First-principles data

Formula & Space group & Theory & Result \\
\hline
CaMgSb & No. 139 & DFT-PBEsol & C33 98.19 GPa; C44 24.36 GPa; ν$_{VRH}$ 0.228; longitudinal wave velocity of the polycrystalline aggregate 4.675 km s⁻¹; shear sound speed (polycrystalline) 2.775 km s⁻¹; θ$_{D}$ from elastic constants 308.9 K \\
YNi$_{2}$In & No. 194 & DFT-PBEsol & C33 130.8 GPa; C44 45.25 GPa; ν$_{VRH}$ 0.335; longitudinal wave velocity of the polycrystalline aggregate 4.539 km s⁻¹; shear sound speed (polycrystalline) 2.262 km s⁻¹; θ$_{D}$ from elastic constants 293.1 K \\
Ta$_{5}$Mo$_{4}$Pt & No. 123 & DFT-PBEsol & C33 416.7 GPa; C44 74.62 GPa; ν$_{VRH}$ 0.343; longitudinal wave velocity of the polycrystalline aggregate 4.919 km s⁻¹; shear sound speed (polycrystalline) 2.403 km s⁻¹; θ$_{D}$ from elastic constants 316.4 K \\
Ta$_{2}$WCo$_{9}$ & No. 164 & DFT-PBEsol & C33 552.0 GPa; C44 146.9 GPa; ν$_{VRH}$ 0.260; longitudinal wave velocity of the polycrystalline aggregate 6.216 km s⁻¹; shear sound speed (polycrystalline) 3.542 km s⁻¹; θ$_{D}$ from elastic constants 520.4 K \\
ScPd$_{2}$In$_{7}$ & No. 139 & DFT-PBEsol & C33 123.6 GPa; C44 32.32 GPa; ν$_{VRH}$ 0.325; longitudinal wave velocity of the polycrystalline aggregate 3.879 km s⁻¹; shear sound speed (polycrystalline) 1.976 km s⁻¹; θ$_{D}$ from elastic constants 236.5 K \\
SrY$_{4}$In$_{5}$ & No. 123 & DFT-PBEsol & C33 66.82 GPa; C44 45.72 GPa; ν$_{VRH}$ 0.330 \\
Sr$_{3}$Au$_{2}$Sn & No. 123 & DFT-PBEsol & C33 63.86 GPa; C44 24.58 GPa; ν$_{VRH}$ 0.276; longitudinal wave velocity of the polycrystalline aggregate 3.079 km s⁻¹; shear sound speed (polycrystalline) 1.712 km s⁻¹; θ$_{D}$ from elastic constants 186.7 K \\
CaCu4Zn2 & I4/mmm & DFT-PBEsol & C33 186.7 GPa; C44 29.30 GPa; ν$_{VRH}$ 0.336; longitudinal wave velocity of the polycrystalline aggregate 4.580 km s⁻¹; shear sound speed (polycrystalline) 2.276 km s⁻¹; θ$_{D}$ from elastic constants 313.1 K \\
TiZn6 & R-3m & DFT-PBEsol & C33 164.4 GPa; C44 24.15 GPa; ν$_{VRH}$ 0.307; longitudinal wave velocity of the polycrystalline aggregate 4.658 km s⁻¹; shear sound speed (polycrystalline) 2.459 km s⁻¹; θ$_{D}$ from elastic constants 332.9 K \\
Al2SiTe & I-42d & DFT (r2SCAN) & C33 92.87 GPa; C44 41.76 GPa; ν$_{VRH}$ 0.261; longitudinal wave velocity of the polycrystalline aggregate 5.587 km s⁻¹; shear sound speed (polycrystalline) 3.176 km s⁻¹; θ$_{D}$ from elastic constants 353.1 K \\
Au$_{2}$Ag$_{3}$ & No. 166 & DFT (LDA) & C33 239.7 GPa; C44 34.51 GPa; ν$_{VRH}$ 0.398; longitudinal wave velocity of the polycrystalline aggregate 3.747 km s⁻¹; shear sound speed (polycrystalline) 1.540 km s⁻¹; θ$_{D}$ from elastic constants 204.3 K \\
BaRuIrGe$_{2}$ & No. 119 & DFT-PBEsol & C33 84.46 GPa; C44 60.65 GPa; ν$_{VRH}$ 0.217; longitudinal wave velocity of the polycrystalline aggregate 4.053 km s⁻¹; shear sound speed (polycrystalline) 2.437 km s⁻¹; θ$_{D}$ from elastic constants 295.0 K \\
LaIrSb & No. 189 & DFT (r2SCAN) & C33 156.6 GPa; C44 47.76 GPa; ν$_{VRH}$ 0.365; longitudinal wave velocity of the polycrystalline aggregate 3.778 km s⁻¹; shear sound speed (polycrystalline) 1.742 km s⁻¹; θ$_{D}$ from elastic constants 204.9 K \\
CaHfIr & No. 129 & DFT-PBEsol & C33 81.57 GPa; C44 11.41 GPa; ν$_{VRH}$ 0.380; longitudinal wave velocity of the polycrystalline aggregate 3.257 km s⁻¹; shear sound speed (polycrystalline) 1.432 km s⁻¹; θ$_{D}$ from elastic constants 167.3 K \\
Y$_{4}$ZnAl$_{3}$ & No. 123 & DFT-PBEsol & C33 78.75 GPa; C44 67.17 GPa; ν$_{VRH}$ 0.282 \\
Y$_{8}$SnSb$_{3}$Te$_{4}$ & No. 166 & hybrid DFT (HSE06) & C33 93.41 GPa; C44 52.80 GPa; ν$_{VRH}$ 0.248 \\